Calculated properties

formula & space group & case & theory & remark & electron effective mass [mₑ] \\
\hline
monoclinic Hg2S2Se3Te5Zn8 & C2 & - & mBJ & - & 0.17 \\
rhombohedral S2Sb2Te & R3m & free-standing 2D crystal, 1L & HSE06+D3(BJ) & - & 0.17 \\
monoclinic Pb6S2SeTe3 & C2 & - & PBEsol & doubtful: the gap is so narrow that the bands may be inverted & 0.12 \\
triclinic BiBr5ClInRb2 & P1 & - & r2SCAN & - & 0.43 \\
1T-CaI2 & - & - & HSE06+D3 & - & 0.69 \\
monoclinic PtS4Se2Sn2 & Cm & - & MS-PBEl & - & 0.84 \\
MgIn2Po4 & I-42m & - & EV93 & - & 0.05 \\
rhombohedral AlAs2Ga4P3 & R3m & - & r²SCAN+SOC & doubtful & 0.20 \\
triclinic AlGaLi2SeTe3 & P1 & - & PBEsol & doubtful & 0.51 \\
monoclinic Br5ClPtRa & Cm & - & mBEEF & doubtful & 0.49 \\
monoclinic SSeSn & C2/c & free-standing 2D crystal, 1L & r²SCAN+D3(BJ) & doubtful & 0.35 \\
monoclinic AsBr2Mg2SbTe4 & Cm & - & GAM & doubtful & 0.32 \\